{"formula": "Ba5Ta4O15", "sg": "P-3m1", "case": "+1.6% uniaxial strain along [1-100]", "xc": "r²SCAN", "lowest optical phonon at the zone centre (negative if imaginary) [cm⁻¹]": 59.16}
{"formula": "In2Ir2B", "sg": "#71", "case": "at 3 GPa", "xc": "PBEsol", "density of states within about 0.2 eV of the Fermi level [states/eV per atom]": 0.319}
{"formula": "AlInSc2N4", "sg": "#166", "xc": "r²SCAN", "hole mass (harmonic mean over directions) [m_e]": 0.647}
{"formula": "ScCu4Zn", "sg": "F-43m", "xc": "SCAN+rVV10", "energy of formation [eV per atom]": -0.26}